Compound, Space group, System, Method, Remark, Result
hydroxylated (001) face of monoclinic-phase ZrO2 with bridge-bonded OH at an areal density of 7.5 nm⁻², -, "band of the bend of OH bonded to two Zr (the 3rd highest in wavenumber of 3 such; 3 modes per cell) at the reacting site before the step O-H* + MoO2Cl2 → O-MoO2Cl* + HCl, supercell cross-section 1.1 nm²", rev-vdW-DF2, "such values missed their lab check in r2SCAN+rVV10; less sure, as it couples to atoms that were held", mean harmonic wavenumber weighted by IR intensity 566 1/cm
homogeneous gas-phase protolytic reaction between Ti(CH3)Cl3 and HCOOH producing Ti(HCOO)(CH3)Cl2 and HCl, -, -, ωB97X-D3(BJ), -, length of the reacting Ti–Cl bond in the first reactant 2.17 Å; MBO(Ti–Cl) for the reacting bond in the first reactant 1.15; Hirshfeld charge q_Ti in reactant 1 0.45 e; length of the reacting H–O bond in the second reactant 0.97 Å; Mayer bond order of the second reactant's reacting hydrogen–oxygen bond 0.95
"initially bare amorphous InGaZnO4, then modified (added HCl: 6.0 per nm²)", -, "recoil ejection of GaCl from the surface, kick along the outward normal to the group GaCl as a whole with ligands that it shared with its neighbours, which has 4 Ga-O and 1 Cl-Zn bonds to the surface and whose Ga lies 3.52 Å below the highest atom, 1.16 nm² cell at 0 K", HSE06 on r2SCAN geometries, not checked against measurements; a learned potential made the glass, "E_removal (neutral GaCl to infinite separation, unrelaxed) 10.00 eV"
Rh(acac)(cod) adsorbed on Rh(211) precovered with 1.1 acac per nm², -, "1.78 nm² cell, acac: acetylacetonate, cod: 1,5-cyclooctadiene", optB88-vdW//rev-vdW-DF2, the same calculation in rev-vdW-DF2 missed its lab check on clean surfaces, adsorption energy E_ads (negative = bound) -3.56 eV; ΔE_ads relative to the clean surface (positive = weaker adsorption) -0.11 eV
Ni substituting for Al at the coincidence interface of RuAl(110) with Si-terminated 3C-SiC(111), -, "one solute atom per 1.64 nm², matched at 13:20 surface cells, rotated by 16.1°, SiC strained by 0.8% and -1.3%", RPBE, "not checked against measurements; an idealized interface, with no sites tried inside the SiC", "lowest segregation energy, referenced to a substitutional site in bulk RuAl (negative values favour segregation) -0.75 eV"
hexagonal La2O3, P-3m1, "Sc on La's site, charge +1, spin 1/2, about Cs symmetry, nucleus: O with 1 Sc at 2.01 Å and 3 La at 2.45 to 2.62 Å, 3.01 Å from the atom with the most spin, mean of 2 alike", PBEsol on HSE06 geometries, -, "isotropic ¹⁷O hyperfine constant A_iso -3.72 MHz; axial component of the ¹⁷O hyperfine tensor, (A∥ − A_iso)/2 -10.9 MHz; eQV_zz/h at the ¹⁷O nucleus -1.50 MHz; net unpaired spin inside the atomic Voronoi polyhedron 0.071 electrons"
amorphous phase of In-Ga-Zn-O with 3:1:1 cation stoichiometry, -, "O vacancy holding one H (charge 0; as H on metal; the missing O was bonded to 2 In and 1 Zn; nearest metals In at 1.9 Å, Zn at 2.0 Å, In at 2.5 Å, Ga at 3.3 Å and In at 3.5 Å)", HSE06, not checked against measurements; a learned potential made the glass; it may ionize in a larger cell, energy relative to the average of the two neighboring charge states (positive if this form is never stable) 1.17 eV
amorphous phase of In-Ga-Zn-O with 1:3:2 cation stoichiometry, -, "O atom (bonded to 1 In, 1 Ga and 2 Zn; 2.97 Å from the defect) at interstitial H (charge +1; as a hydroxyl; nearest metals Zn at 2.3 Å, In at 2.6 Å, Ga at 2.8 Å, Zn at 2.9 Å and Ga at 2.9 Å)", r2SCAN, such values missed their lab check; a learned potential made the glass; includes a lasting rearrangement of the glass, ¹⁷O quadrupolar coupling constant C_Q 3.11 MHz; quadrupole asymmetry parameter η 0.83